Simulation summary

[r²SCAN+U] NdFeO3 in Pnma: bulk modulus B0 = 184 GPa
[r2SCAN] Ce4MgN5 in I4/m: volume = 15.6 Å³ per atom
[r2SCAN] AlB2-type manganese diboride: maximum local magnetic moment = 2.92 μ_B, volume magnetization μ0M = 0.00 T, magnitude of the spin polarization at the Fermi level = 0.00 %, lowest energy among non-FM spin configurations, referenced to FM = -209 meV per magnetic atom; vs observed: ordered moment = 2.6 μB (for Mn, 77 K), saturation moment per atom = 0.19 μB (per Mn atom, corrected for Mn3B4 impurity)
[r²SCAN+rVV10] Ca3N in P6_3/mcm: volume = 29.1 Å³ per atom